DFT results

Compound  Symmetry  Case  Method  Remark  Result
gallium mononitride  -  Mn-for-Ga substitution paired with a F-for-N substitution, charge -1, spin 5/2, about C1 symmetry, nucleus: F with 2 Ga at 1.88 to 2.13 Å and 1 Mn at 2.09 Å, part of the defect, 2.09 Å from the atom with the most spin  r²SCAN on HSE06 geometries  in a test radical the isotropic part was over 25% off the all-electron value  ¹⁹F isotropic hfc constant 91.3 MHz; anisotropic ¹⁹F hyperfine constant b (A∥ = a + 2b) 9.62 MHz
o-hafnium(IV) oxide  Pca21  N-for-O substitution paired with a F-for-O substitution, charge -1, spin 1/2, on the O site with 3 Hf at a mean 2.10 Å and the O site with 4 Hf at a mean 2.18 Å, about C1 symmetry, nucleus: F with 3 Hf at 2.15 to 2.31 Å, part of the defect, 2.15 Å from the atom with the most spin  DD-PBE0 on HSE06 geometries  this charge is never the stable one; the electron may be partly the host's own  ¹⁹F isotropic hfc constant -2.95 MHz; anisotropic ¹⁹F hyperfine constant b (A∥ = a + 2b) 4.74 MHz; Voronoi spin population of the atom 0.009 electrons